According to DFT-r2SCAN, Ba2AuGa7 (P-4m2) has a number of electrons in occupied 4p states per Ga atom of 2.3 and a barycentre of the filled part of the Ga 4p band referenced to the Fermi energy of -3.12 eV.
At the DFT-r2SCAN level, Li4ScOsO6 (C2) shows a number of electrons in occupied 3d states per Sc atom of 1.3, a VBM-referenced center of mass of the occupied Sc 3d partial DOS of -4.00 eV, a number of electrons in occupied 5d states per Os atom of 5.3, a VBM-referenced center of mass of the occupied Os 5d partial DOS of -4.41 eV, a number of electrons in occupied 2p states per O atom of 5.1 and a VBM-referenced center of mass of the occupied O 2p partial DOS of -3.48 eV.
At the r2SCAN+rVV10 level, C16H28Cl2F6P2Pd (P-1) shows a number of electrons in occupied 1s states per H atom of 0.7, a VBM-referenced center of mass of the occupied H 1s partial DOS of -4.54 eV, a number of electrons in occupied 3p states per Cl atom of 5.5, a VBM-referenced center of mass of the occupied Cl 3p partial DOS of -1.67 eV, a number of electrons in occupied 2p states per F atom of 5.1 and a VBM-referenced center of mass of the occupied F 2p partial DOS of -6.85 eV.
According to r2SCAN+rVV10, Fr2Ca3I8 (C2/m) has a number of electrons in occupied 5p states per I atom of 5.7 and a VBM-referenced center of mass of the occupied I 5p partial DOS of -0.97 eV.
At the DFT-r2SCAN level, Cs4PoO5 (I4) shows a number of electrons in occupied 5p states per Cs atom of 5.9, a VBM-referenced center of mass of the occupied Cs 5p partial DOS of -7.47 eV, a number of electrons in occupied 6p states per Po atom of 1.5, a VBM-referenced center of mass of the occupied Po 6p partial DOS of -3.74 eV, a number of electrons in occupied 2p states per O atom of 5.1 and a VBM-referenced center of mass of the occupied O 2p partial DOS of -1.30 eV.
According to DFT-r2SCAN, Ca2Ag6Ga3 (P-62m) has a number of electrons in occupied 4d states per Ag atom of 9.8, a barycentre of the filled part of the Ag 4d band referenced to the Fermi energy of -5.12 eV, a number of electrons in occupied 4s states per Ga atom of 1.5, a barycentre of the filled part of the Ga 4s band referenced to the Fermi energy of -6.40 eV, a number of electrons in occupied 4p states per Ga atom of 2.8 and a barycentre of the filled part of the Ga 4p band referenced to the Fermi energy of -2.37 eV.
At the DFT-r2SCAN level, YNiCu2Zn (Imm2) shows a number of electrons in occupied 3d states per Zn atom of 10 and a barycentre of the filled part of the Zn 3d band referenced to the Fermi energy of -7.42 eV.
At the r2SCAN+U+rVV10 level, Co(OH)F (R3m) shows a number of electrons in occupied 3d states per Co atom of 7.2, a VBM-referenced center of mass of the occupied Co 3d partial DOS of -2.32 eV, a number of electrons in occupied 2p states per O atom of 5.2, a VBM-referenced center of mass of the occupied O 2p partial DOS of -3.94 eV, a number of electrons in occupied 1s states per H atom of 0.3 and a VBM-referenced center of mass of the occupied H 1s partial DOS of -6.84 eV.
At the DFT-r2SCAN level, Ti12Sn3Bi (Pmmm) shows a number of electrons in occupied 3d states per Ti atom of 3.0, a barycentre of the filled part of the Ti 3d band referenced to the Fermi energy of -1.39 eV, a number of electrons in occupied 5s states per Sn atom of 1.4, a barycentre of the filled part of the Sn 5s band referenced to the Fermi energy of -8.39 eV, a number of electrons in occupied 5p states per Sn atom of 3.4 and a barycentre of the filled part of the Sn 5p band referenced to the Fermi energy of -3.10 eV.
At the DFT-r2SCAN level, La2Co2Ge2N (C2/m) shows a number of electrons in occupied 4s states per Ge atom of 1.4, a barycentre of the filled part of the Ge 4s band referenced to the Fermi energy of -8.84 eV, a number of electrons in occupied 4p states per Ge atom of 2.9, a barycentre of the filled part of the Ge 4p band referenced to the Fermi energy of -2.77 eV, a number of electrons in occupied 2p states per N atom of 4.0 and a barycentre of the filled part of the N 2p band referenced to the Fermi energy of -4.58 eV.
At the DFT-r2SCAN level, NiRu2Rh2 (C2/c) shows a number of electrons in occupied 3d states per Ni atom of 8.7, a barycentre of the filled part of the Ni 3d band referenced to the Fermi energy of -2.12 eV, a number of electrons in occupied 4d states per Ru atom of 7.2, a barycentre of the filled part of the Ru 4d band referenced to the Fermi energy of -3.25 eV, a number of electrons in occupied 4d states per Rh atom of 8.2 and a barycentre of the filled part of the Rh 4d band referenced to the Fermi energy of -3.42 eV.
According to r2SCAN+rVV10, ReO3F (P2/c) has a number of electrons in occupied 5d states per Re atom of 3.8, a VBM-referenced center of mass of the occupied Re 5d partial DOS of -4.16 eV, a number of electrons in occupied 2p states per O atom of 4.5, a VBM-referenced center of mass of the occupied O 2p partial DOS of -2.03 eV, a number of electrons in occupied 2p states per F atom of 5.6 and a VBM-referenced center of mass of the occupied F 2p partial DOS of -2.44 eV.
According to DFT-r2SCAN, Cu4SeS3 (Pmn21) has a number of electrons in occupied 3d states per Cu atom of 9.5, a barycentre of the filled part of the Cu 3d band referenced to the Fermi energy of -2.70 eV, a number of electrons in occupied 4p states per Se atom of 4.7, a barycentre of the filled part of the Se 4p band referenced to the Fermi energy of -3.06 eV, a number of electrons in occupied 3p states per S atom of 4.8 and a barycentre of the filled part of the S 3p band referenced to the Fermi energy of -3.55 eV.
According to DFT-r2SCAN, MgIrAs (Pnma) has a number of electrons in occupied 5d states per Ir atom of 8.2, a barycentre of the filled part of the Ir 5d band referenced to the Fermi energy of -3.52 eV, a number of electrons in occupied 4s states per As atom of 1.7, a barycentre of the filled part of the As 4s band referenced to the Fermi energy of -12.82 eV, a number of electrons in occupied 4p states per As atom of 3.9 and a barycentre of the filled part of the As 4p band referenced to the Fermi energy of -5.49 eV.
At the DFT-r2SCAN level, YbP2O6 (Cc) shows a number of electrons in occupied 5d states per Yb atom of 0.7, a VBM-referenced center of mass of the occupied Yb 5d partial DOS of -8.81 eV, a number of electrons in occupied 4f states per Yb atom of 13.9, a VBM-referenced center of mass of the occupied Yb 4f partial DOS of -0.09 eV, a number of electrons in occupied 3p states per P atom of 0.8 and a VBM-referenced center of mass of the occupied P 3p partial DOS of -10.09 eV.
According to r2SCAN+rVV10, K2Ge3Cl8 (C2/m) has a number of electrons in occupied 3p states per K atom of 6.0, a VBM-referenced center of mass of the occupied K 3p partial DOS of -12.28 eV, a number of electrons in occupied 4s states per Ge atom of 2.0, a VBM-referenced center of mass of the occupied Ge 4s partial DOS of -5.50 eV, a number of electrons in occupied 4p states per Ge atom of 1.5 and a number of electrons in occupied 3p states per Cl atom of 5.5.
According to DFT-r2SCAN, CoIr3 (P4/mmm) has a number of electrons in occupied 3d states per Co atom of 7.7, a barycentre of the filled part of the Co 3d band referenced to the Fermi energy of -2.73 eV, a number of electrons in occupied 5d states per Ir atom of 7.9 and a barycentre of the filled part of the Ir 5d band referenced to the Fermi energy of -3.88 eV.
At the r2SCAN+U+rVV10 level, CsCuCoBr5 (P-1) shows a number of electrons in occupied 4p states per Br atom of 5.5 and a VBM-referenced center of mass of the occupied Br 4p partial DOS of -2.21 eV.
According to r2SCAN+rVV10, BiTeSe4 (P2/m) has a number of electrons in occupied 6s states per Bi atom of 1.9, a barycentre of the filled part of the Bi 6s band referenced to the Fermi energy of -10.48 eV, a number of electrons in occupied 6p states per Bi atom of 2.4, a number of electrons in occupied 5s states per Te atom of 1.9, a barycentre of the filled part of the Te 5s band referenced to the Fermi energy of -11.61 eV and a number of electrons in occupied 5p states per Te atom of 3.2.
According to DFT-r2SCAN, Sc2Pd2Sn (R-3m) has a number of electrons in occupied 3d states per Sc atom of 1.8, a barycentre of the filled part of the Sc 3d band referenced to the Fermi energy of -2.22 eV, a number of electrons in occupied 4d states per Pd atom of 9.3, a barycentre of the filled part of the Pd 4d band referenced to the Fermi energy of -3.56 eV, a number of electrons in occupied 5s states per Sn atom of 1.4 and a barycentre of the filled part of the Sn 5s band referenced to the Fermi energy of -8.06 eV.
At the r2SCAN+rVV10 level, Cu5Al2Te7 (C2) shows a number of electrons in occupied 3d states per Cu atom of 9.7, a barycentre of the filled part of the Cu 3d band referenced to the Fermi energy of -2.47 eV, a number of electrons in occupied 3p states per Al atom of 1.8, a number of electrons in occupied 5s states per Te atom of 1.7, a barycentre of the filled part of the Te 5s band referenced to the Fermi energy of -11.42 eV and a number of electrons in occupied 5p states per Te atom of 4.5.
At the DFT-r2SCAN level, CrFe7Al4 (P-3m1) shows a number of electrons in occupied 3d states per Cr atom of 5.2, a barycentre of the filled part of the Cr 3d band referenced to the Fermi energy of -1.94 eV, a number of electrons in occupied 3d states per Fe atom of 6.8, a barycentre of the filled part of the Fe 3d band referenced to the Fermi energy of -2.49 eV, a number of electrons in occupied 3p states per Al atom of 2.6 and a barycentre of the filled part of the Al 3p band referenced to the Fermi energy of -3.84 eV.
At the DFT-r2SCAN level, Ba2Au3Sn (Pmm2) shows a number of electrons in occupied 5p states per Sn atom of 3.4 and a barycentre of the filled part of the Sn 5p band referenced to the Fermi energy of -2.12 eV.
According to DFT-r2SCAN, V4GeC2S (P-6m2) has a number of electrons in occupied 3d states per V atom of 3.9, a barycentre of the filled part of the V 3d band referenced to the Fermi energy of -3.04 eV, a number of electrons in occupied 4s states per Ge atom of 1.5, a barycentre of the filled part of the Ge 4s band referenced to the Fermi energy of -9.07 eV, a number of electrons in occupied 4p states per Ge atom of 2.9 and a barycentre of the filled part of the Ge 4p band referenced to the Fermi energy of -3.68 eV.